Simulation summary

A defect pair of an aluminum dopant on a gallium site and a nitrogen interstitial in hexagonal gallium nitride (charge +3, atom: Al with 5 N at 1.86 to 2.19 Å and 3 Ga at 2.68 Å, part of the defect) was studied in HSE06 ΔSCF on r2SCAN geometries (remark: such values missed their lab check, which had only other elements), where its Al 2p BE shift referenced to the aluminum-on-gallium defect with charge 0 equals 1.73 eV.

Within HSE06 ΔSCF, an Al atom (bonded to 2 O at 1.78 to 1.82 Å, 1 F at 1.88 Å and 1 As at 2.45 Å; bonded to the added F; 1.1 Å into the amorphous Al2O3 from the interface) at an O vacancy with added F (charge +1; 0.9 Å into the amorphous Al2O3 from the interface) in a stack of Al2O3 on As-terminated In0.5Ga0.5As(001) (remark: atoms' shifts narrowly missed their lab check; one small model of the interface; the alloy is an ordered stand-in; the frozen core made Al's shifts 12% off in test molecules) is found to have an Al 2p core-level shift relative to the same atom in the defect-free structure of 1.09 eV.

A defect pair of an aluminum dopant on a lanthanum site and an oxygen interstitial in hexagonal lanthanum oxide (charge -2, atom: Al with 4 O at 1.77 to 1.82 Å, part of the defect) was studied in PBEsol ΔSCF on r2SCAN geometries (remark: such values missed their lab check, which had only other elements), where its Al 2p BE shift referenced to the aluminum-on-lanthanum defect with charge 0 equals -0.24 eV.

An Al atom (bonded to 5 O at 1.77 to 2.25 Å; 3.3 Å from the defect's centre; 1.9 Å into the amorphous Al2O3 from the interface at the Ga face (0001) of Al0.25Ga0.75N) at interstitial H (charge +1; 0.7 Å into the amorphous Al2O3 from the interface at the Ga face (0001) of Al0.25Ga0.75N) in a stack of Al<sub>2</sub>O<sub>3</sub>/Al<sub>0.25</sub>Ga<sub>0.75</sub>N(0001) stack was studied in HSE06 ΔSCF (remark: atoms' shifts narrowly missed their lab check; one small model of the interface; the glass has partly ordered; a bond of the stack has broken; the frozen core made Al's shifts 12% off in test molecules; includes this model's interface dipole), where its Al 2p core-level shift (CLS) from the mean binding energy inside the Al<sub>0.25</sub>Ga<sub>0.75</sub>N in the absence of the defect equals 1.36 eV.

An Al atom (bonded to 4 O at 1.68 to 1.77 Å; 3.4 Å from the defect's centre; 1.5 Å into the amorphous Al2O3 from the interface) at In on Al's site (charge 0; 0.9 Å into the amorphous Al2O3 from the interface) in a stack of Al<sub>2</sub>O<sub>3</sub> on InGaZn<sub>4</sub>O<sub>7</sub> (both amorphous) was studied in PBEsol ΔSCF on HSE06 geometries (remark: atoms' shifts narrowly missed their lab check; one small model of the interface; the frozen core made Al's shifts 12% off in test molecules), where its ΔE<sub>B</sub>(Al 2p) referenced to the average line position inside the a-Al<sub>2</sub>O<sub>3</sub> layer without the defect equals -1.22 eV, its Al 2p binding energy shift due to initial-state effects, relative to the line averaged over the interior of the amorphous Al<sub>2</sub>O<sub>3</sub> before the defect is introduced equals -1.14 eV and its Al 2p final-state shift, referenced to the mean peak position in the interior of the pristine amorphous Al<sub>2</sub>O<sub>3</sub> equals -0.08 eV.